compound  system  theory  remark  core-level In 3d binding-energy shift (relative to its element's mean in the defect-free film) [eV]
underdense amorphous InGaZnO4 of density 4.75 g/cm³  In atom (neighbours O at 2.05, 2.10 and 2.18 Å; H at 1.70 Å; nearest metal Zn at 2.99 Å; 1.7 Å from the defect) at an O vacancy holding two H (charge 0; as two H on metals; the missing O was bonded to 2 In and 1 Ga; nearest metals Ga at 1.9 Å, In at 2.3 Å, In at 2.3 Å, In at 3.5 Å and Zn at 4.0 Å)  LAK ΔSCF on r2SCAN geometries  not checked against measurements; a learned potential made the glass  0.01